Simulation summary

When a Cl atom (bonded to Ti, and to 2 Hf of the surface) of intact adsorbed TiCl4 on clean m-HfO₂(001) (coverage = 0.95/nm2) is calculated with HSE06 ΔSCF on r2SCAN+rVV10 geometries (remark: its lab check passed, but had no case like this; the surface is metastable, as it has a lower form; at best metastable, as a reacted form is lower), the core-level Cl 2p3/2 binding energy (from the vacuum level of the adsorbate-free surface, calibrated to one measured line) is 204.98 eV. When a free-standing (001) slab, 1.14 nm thick, of TaP in I4₁md (thickness: 8 atomic layers, termination: asymmetric (Ta on top), adsorbate: Cl (ordered, top side only), coverage: 9 atoms/nm²) is calculated with DFT-r2SCAN, the relaxed interlayer spacing (layers 1 and 2 from the top) is 0.954 Å, the relaxed interlayer spacing (layers 2 and 3 from the top) is 1.882 Å and the relaxed interlayer spacing (layers 3 and 4 from the top) is 0.971 Å.